{"compound": "Hf5Co2Au", "space_group": "I4/mcm", "system": "neutral Hf-on-Co antisite, 32-atom cell, from the pure elements", "method": "r2SCAN meta-GGA", "formation energy [eV]": 2.16}
{"compound": "Au₄Sc₅Zr (101)", "space_group": "P4/mmm, no. 123", "system": "film 9.8 angstroms in thickness", "method": "DFT (PBEsol)", "density of states within about 0.2 eV of the Fermi level [states/eV per atom]": 1.163}
{"compound": "3R-NbSe₂", "space_group": "R3m, no. 160", "system": "Ta_Nb, 8.33% Ta doping", "method": "r2SCAN+D3(BJ)", "lattice constant a [Å]": 3.457, "lattice constant c [Å]": 19.19, "mean distance from the doped site to its 6 nearest neighbours [Å]": 2.580, "change in volume per atom [%]": 0.092}
{"compound": "Co₅Fe₂Ni", "space_group": "I4/mmm, no. 139", "system": "Ni_Co⁰ (next to 8 Co and 4 Fe), 32-site supercell, all Δμ = 0 relative to the elemental phases", "method": "r2SCAN meta-GGA", "formation energy [eV]": -0.13}
{"compound": "Ti3W3Al2C4", "space_group": "P3m1", "method": "HSE06 hybrid DFT", "bulk modulus [GPa]": 223}
{"compound": "BPt₂", "space_group": "P6₃/mmc, no. 194", "method": "MS0", "density of states within about 0.4 eV of the Fermi level [states/eV per atom]": 0.485}
{"compound": "AgCu₃Sr₄Zn₂", "space_group": "Cm, no. 8", "method": "r2SCAN meta-GGA", "density of states within about 0.4 eV of the Fermi level [states/eV per atom]": 0.506, "shear modulus (Hill average) [GPa]": 16.31, "Young's modulus (Hill average) [GPa]": 42.73, "highest zone-centre vibration of the computed cell [cm⁻¹]": 226.3, "energy of mixing from Sr2Cu2Zn and Sr2Ag2Zn in the Immm structure [meV/atom]": 0.264, "Poisson's ratio (Hill average)": 0.310}
{"compound": "HfN₆Nb₄Ta", "space_group": "P6̄m2, no. 187", "method": "optB88-vdW", "density of states within about 0.4 eV of the Fermi level [states/eV per atom]": 0.248}
{"compound": "Ti5Rh3", "space_group": "P63/mcm", "method": "HSE12s", "density of states within about 0.4 eV of the Fermi level [states/eV per atom]": 0.914}
{"compound": "FeGe₂NaO₆ (110)", "space_group": "C2/c, no. 15", "system": "film 13.1 angstroms in thickness", "method": "r2SCAN+rVV10", "remark": "not the ground state", "net magnetic moment [μB per atom]": 0.50}
{"compound": "Rh₃Ru₃Ta₂", "space_group": "Pm, no. 6", "method": "rVV10", "density of states within about 0.4 eV of the Fermi level [states/eV per atom]": 0.981, "energy of mixing from TaRh3 and TaRu3 in the P63/mmc structure [meV/atom]": -2.235}
{"compound": "AlIrMgRh (110)", "space_group": "F4̄3m, no. 216", "system": "film 6.4 angstroms in thickness", "method": "optB88-vdW", "work function [eV]": 4.76}
{"compound": "La₃N₂S", "space_group": "P3̄m1, no. 164", "system": "V_N⁰, 24-site supercell, all Δμ = 0 relative to the elemental phases", "method": "SevenNet-0 (machine-learned potential)", "formation energy [eV]": 3.16}
{"compound": "AlNbNiRu (100)", "space_group": "I4̄m2, no. 119", "system": "film 4.0 angstroms in thickness", "method": "HSE06 hybrid DFT", "density of states within about 0.2 eV of the Fermi level [states/eV per atom]": 0.488}
{"compound": "MnPd2Ga", "space_group": "I4/mmm", "system": "(100) surface, 7.9 Å film", "method": "HSE06 hybrid DFT", "work function [eV]": 4.27}
{"compound": "cotunnite-type MnF2", "space_group": "Pnma", "system": "(001) surface, 10.3 Å film", "method": "DFT-LDA", "remark": "not the ground state", "largest spin moment on one atom [μB]": 4.454}